Computed values

r²SCAN+rVV10 run on monoclinic C8H6CdClN3O3S [#4] finished: interlayer d-spacing of the bulk = 5.91 Å, minimum interlayer atom–atom distance = 2.18 Å
r²SCAN+rVV10 run on orthorhombic ErSCl [#59] finished: interlayer d-spacing of the bulk = 7.42 Å, minimum interlayer atom–atom distance = 3.69 Å
r²SCAN+rVV10 run on monoclinic PdRhBa6 [#12] finished: interlayer d-spacing of the bulk = 6.76 Å, minimum interlayer atom–atom distance = 4.62 Å
r²SCAN+U+rVV10 run on triclinic Mo2MnO8 [#2] finished: interlayer d-spacing of the bulk = 6.03 Å, minimum interlayer atom–atom distance = 2.82 Å